Simulation summary

Compound	Symmetry	System	Method	Remark	Result
Zn3Pd5	Cmmm	-	DFT (PBEsol)	-	atomic volume 14.0 Å³/atom
orthorhombic RuB2	-	O-on-B substitution (O_B), 1-in-16 replacement	optPBE-vdW	-	substitutional energy 0.16 eV
RhIn2(311)	Fm-3m	film thickness 11.4 Å	DFT (PBEsol)	doubtful	average DOS within approximately ±0.2 eV of the Fermi level 0.566 states/eV per atom
trirutile Ta2VO6	-	W-on-Ta substitution (W_Ta), 1-in-8 replacement	hybrid DFT (HSE06)	not the ground state; doubtful	calculated maximum gap around the Fermi energy 0.909 eV; calculated occupied-unoccupied gap 0.909 eV; total spin magnetic moment of the cell 11 μ_B; highest spin moment of any atom 2.546 μ_B
Ti2Mn2Ir2GaSi	P-4m2	Al-on-Si substitution (Al_Si), 1-in-4 replacement	DFT (PBEsol)	-	average DOS within approximately ±0.4 eV of the Fermi level 0.762 states/eV per atom; spin polarization around the Fermi energy -49.15 %; total spin magnetic moment of the cell 4.239 μ_B; highest spin moment of any atom 0.638 μ_B
SnZn3S4	P-43m	-	N12	-	atomic volume 22.3 Å³/atom
Pt2Ag3	R-3m	-	DFT (PBEsol)	-	average DOS within approximately ±0.2 eV of the Fermi level 0.371 states/eV per atom; G_VRH 58.28 GPa; Hill Young's modulus EH 157.9 GPa; elastic constant C11 310.4 GPa; elastic constant C12 134.5 GPa; elastic constant C13 120.6 GPa
Sc5SiSe2S3	C2/m	-	vdW-DF2	doubtful: it includes the strain energy of another functional's geometry	mixing energy relative to Sc5SiSe5 and Sc5SiS5 in the C2/m structure 13.46 meV atom⁻¹